orthorhombic CsNa2Sb (#59), 121Sb nuclear gamma resonance (NGR) spectrum
functional: r2SCAN+rVV10
Sb isomer shift relative to InSb: 1.00 mm/s
e²qQ for Sb: -2.48 mm/s
electric field gradient (EFG) Vzz at antimony nuclei: 5.65 ×10²¹ V/m²
Sb-site field-gradient asymmetry parameter: 0.08

rhombohedral magnesium antimonide (Mg3Sb2) (#167), 121Sb nuclear gamma resonance (NGR) spectrum
functional: r2SCAN+rVV10
Sb isomer shift relative to InSb: 1.25 mm/s
e²qQ for Sb: 0.39 mm/s
electric field gradient (EFG) Vzz at antimony nuclei: -0.89 ×10²¹ V/m²
Sb-site field-gradient asymmetry parameter: 0.00

tetragonal Rh2PtSb (#123), 121Sb nuclear gamma resonance (NGR) spectrum
functional: r2SCAN
Sb isomer shift relative to InSb: 1.51 mm/s
e²qQ for Sb: 2.83 mm/s
electric field gradient (EFG) Vzz at antimony nuclei: -6.44 ×10²¹ V/m²
Sb-site field-gradient asymmetry parameter: 0.00

tetragonal Nb5ZnSb2 (#140), 121Sb nuclear gamma resonance (NGR) spectrum
functional: r2SCAN
Sb isomer shift relative to InSb: 2.66 mm/s
e²qQ for Sb: -5.91 mm/s
electric field gradient (EFG) Vzz at antimony nuclei: 13.5 ×10²¹ V/m²
Sb-site field-gradient asymmetry parameter: 0.31

SrPdSb (I41md), 121Sb Mössbauer spectrum
functional: r2SCAN+rVV10
Sb isomer shift relative to InSb: 1.41 mm/s
e²qQ for Sb: 1.31 mm/s
electric field gradient (EFG) Vzz at antimony nuclei: -2.98 ×10²¹ V/m²
Sb-site field-gradient asymmetry parameter: 0.66

hexagonal ZnIn6Sb2 (#189), 121Sb nuclear gamma resonance (NGR) spectrum
functional: r2SCAN+rVV10
Sb isomer shift relative to InSb: -1.98 mm/s
e²qQ for Sb: 3.23 mm/s
electric field gradient (EFG) Vzz at antimony nuclei: -7.37 ×10²¹ V/m²
Sb-site field-gradient asymmetry parameter: 0.00

tetragonal CaAg2SbS4 (#119), 121Sb nuclear gamma resonance (NGR) spectrum
functional: r2SCAN
Sb isomer shift relative to InSb: -5.93 mm/s
e²qQ for Sb: 2.14 mm/s
electric field gradient (EFG) Vzz at antimony nuclei: -4.88 ×10²¹ V/m²
Sb-site field-gradient asymmetry parameter: 0.00

rhombohedral K4Y3SbSe8 (#166), 121Sb nuclear gamma resonance (NGR) spectrum
functional: r2SCAN+rVV10
Sb isomer shift relative to InSb: -8.27 mm/s
e²qQ for Sb: 1.11 mm/s
electric field gradient (EFG) Vzz at antimony nuclei: -2.53 ×10²¹ V/m²
Sb-site field-gradient asymmetry parameter: 0.00

trigonal PdPtSb2 (#164), 121Sb nuclear gamma resonance (NGR) spectrum
functional: r2SCAN
Sb isomer shift relative to InSb: -0.55 mm/s
e²qQ for Sb: -1.19 mm/s
electric field gradient (EFG) Vzz at antimony nuclei: 2.71 ×10²¹ V/m²
Sb-site field-gradient asymmetry parameter: 0.00

monoclinic NaSbBr4 (#15), 121Sb nuclear gamma resonance (NGR) spectrum
functional: r2SCAN+rVV10
Sb isomer shift relative to InSb: -8.52 mm/s
e²qQ for Sb: -5.22 mm/s
electric field gradient (EFG) Vzz at antimony nuclei: 11.9 ×10²¹ V/m²
Sb-site field-gradient asymmetry parameter: 0.94

chalcopyrite ZnGeSb2, 121Sb nuclear gamma resonance (NGR) spectrum
functional: r2SCAN+rVV10
Sb isomer shift relative to InSb: 0.16 mm/s
e²qQ for Sb: 12.44 mm/s
electric field gradient (EFG) Vzz at antimony nuclei: -28.4 ×10²¹ V/m²
Sb-site field-gradient asymmetry parameter: 0.68

monoclinic Ba6SbAs2I3 (#12), 121Sb nuclear gamma resonance (NGR) spectrum
functional: r2SCAN+rVV10
Sb isomer shift relative to InSb: 1.16 mm/s
e²qQ for Sb: -2.08 mm/s
electric field gradient (EFG) Vzz at antimony nuclei: 4.74 ×10²¹ V/m²
Sb-site field-gradient asymmetry parameter: 0.03

Rb2TlAlSb2 (Ibam), 121Sb Mössbauer spectrum
functional: r2SCAN+rVV10
Sb isomer shift relative to InSb: 0.27 mm/s
e²qQ for Sb: -3.58 mm/s
electric field gradient (EFG) Vzz at antimony nuclei: 8.17 ×10²¹ V/m²
Sb-site field-gradient asymmetry parameter: 0.42

monoclinic MnSbTe2I (#12), 121Sb nuclear gamma resonance (NGR) spectrum
functional: r2SCAN+rVV10
Sb isomer shift relative to InSb: -5.33 mm/s
e²qQ for Sb: 5.99 mm/s
electric field gradient (EFG) Vzz at antimony nuclei: -13.7 ×10²¹ V/m²
Sb-site field-gradient asymmetry parameter: 0.10

triclinic Au4SiSb (#2), 121Sb nuclear gamma resonance (NGR) spectrum
functional: r2SCAN
Sb isomer shift relative to InSb: -2.68 mm/s
e²qQ for Sb: -6.57 mm/s
electric field gradient (EFG) Vzz at antimony nuclei: 15.0 ×10²¹ V/m²
Sb-site field-gradient asymmetry parameter: 0.71

orthorhombic SrNi5Sb2 (#71), 121Sb nuclear gamma resonance (NGR) spectrum
functional: r2SCAN
Sb isomer shift relative to InSb: 2.00 mm/s
e²qQ for Sb: 4.29 mm/s
electric field gradient (EFG) Vzz at antimony nuclei: -9.79 ×10²¹ V/m²
Sb-site field-gradient asymmetry parameter: 0.73

monoclinic BaPt2Sb2 (#12), 121Sb nuclear gamma resonance (NGR) spectrum
functional: r2SCAN+rVV10
Sb isomer shift relative to InSb: 0.08 mm/s
e²qQ for Sb: -9.15 mm/s
electric field gradient (EFG) Vzz at antimony nuclei: 20.9 ×10²¹ V/m²
Sb-site field-gradient asymmetry parameter: 0.40

SrAu2Sb (Cmcm), 121Sb Mössbauer spectrum
functional: r2SCAN
Sb isomer shift relative to InSb: -0.60 mm/s
e²qQ for Sb: -4.14 mm/s
electric field gradient (EFG) Vzz at antimony nuclei: 9.45 ×10²¹ V/m²
Sb-site field-gradient asymmetry parameter: 0.95

tetragonal GdZnSbO (#129), 121Sb nuclear gamma resonance (NGR) spectrum
functional: r2SCAN
Sb isomer shift relative to InSb: 0.78 mm/s
e²qQ for Sb: -2.92 mm/s
electric field gradient (EFG) Vzz at antimony nuclei: 6.66 ×10²¹ V/m²
Sb-site field-gradient asymmetry parameter: 0.00

monoclinic La6SbP2S3 (#12), 121Sb nuclear gamma resonance (NGR) spectrum
functional: r2SCAN+rVV10
Sb isomer shift relative to InSb: 1.08 mm/s
e²qQ for Sb: 0.61 mm/s
electric field gradient (EFG) Vzz at antimony nuclei: 1.39 ×10²¹ V/m²
Sb-site field-gradient asymmetry parameter: 0.99

triclinic MnSb2H4F16 (#2), 121Sb nuclear gamma resonance (NGR) spectrum
functional: r2SCAN+rVV10
Sb isomer shift relative to InSb: 9.85 mm/s
e²qQ for Sb: 4.38 mm/s
electric field gradient (EFG) Vzz at antimony nuclei: -9.98 ×10²¹ V/m²
Sb-site field-gradient asymmetry parameter: 0.64

AlSbSeCl4 (I-4), 121Sb Mössbauer spectrum
functional: r2SCAN+rVV10
Sb isomer shift relative to InSb: -7.36 mm/s
e²qQ for Sb: 7.21 mm/s
electric field gradient (EFG) Vzz at antimony nuclei: -16.4 ×10²¹ V/m²
Sb-site field-gradient asymmetry parameter: 0.29

orthorhombic MnSbO4 (#65), 121Sb nuclear gamma resonance (NGR) spectrum
functional: r2SCAN
Sb isomer shift relative to InSb: 7.96 mm/s
e²qQ for Sb: 3.30 mm/s
electric field gradient (EFG) Vzz at antimony nuclei: -7.53 ×10²¹ V/m²
Sb-site field-gradient asymmetry parameter: 0.21

rhombohedral Au2BiSb3 (#148), 121Sb nuclear gamma resonance (NGR) spectrum
functional: r2SCAN+rVV10
Sb isomer shift relative to InSb: -2.12 mm/s
e²qQ for Sb: 0.90 mm/s
electric field gradient (EFG) Vzz at antimony nuclei: -2.05 ×10²¹ V/m²
Sb-site field-gradient asymmetry parameter: 0.72

monoclinic Ba6Sb2PI3 (#12), 121Sb nuclear gamma resonance (NGR) spectrum
functional: r2SCAN+rVV10
Sb isomer shift relative to InSb: 1.16 mm/s
e²qQ for Sb: -2.06 mm/s
electric field gradient (EFG) Vzz at antimony nuclei: 4.71 ×10²¹ V/m²
Sb-site field-gradient asymmetry parameter: 0.00

cubic AgCdSb (#216), 121Sb nuclear gamma resonance (NGR) spectrum
functional: r2SCAN+rVV10
Sb isomer shift relative to InSb: -0.93 mm/s
e²qQ for Sb: 0.00 mm/s

hexagonal Pd2ZrSb (#194), 121Sb nuclear gamma resonance (NGR) spectrum
functional: r2SCAN
Sb isomer shift relative to InSb: 2.41 mm/s
e²qQ for Sb: 0.19 mm/s
electric field gradient (EFG) Vzz at antimony nuclei: -0.44 ×10²¹ V/m²
Sb-site field-gradient asymmetry parameter: 0.00

monoclinic Na3MnSb2Se6 (#12), 121Sb nuclear gamma resonance (NGR) spectrum
functional: r2SCAN
Sb isomer shift relative to InSb: -6.63 mm/s
e²qQ for Sb: -0.28 mm/s
electric field gradient (EFG) Vzz at antimony nuclei: 0.63 ×10²¹ V/m²
Sb-site field-gradient asymmetry parameter: 0.25

K3SbO3 (P213), 121Sb Mössbauer spectrum
functional: r2SCAN
Sb isomer shift relative to InSb: 0.97 mm/s
e²qQ for Sb: 12.28 mm/s
electric field gradient (EFG) Vzz at antimony nuclei: -28.0 ×10²¹ V/m²
Sb-site field-gradient asymmetry parameter: 0.00

monoclinic Ca6Sb2PS (#14), 121Sb nuclear gamma resonance (NGR) spectrum
functional: r2SCAN+rVV10
Sb isomer shift relative to InSb: 1.37 mm/s
e²qQ for Sb: 2.73 mm/s
electric field gradient (EFG) Vzz at antimony nuclei: -6.22 ×10²¹ V/m²
Sb-site field-gradient asymmetry parameter: 0.52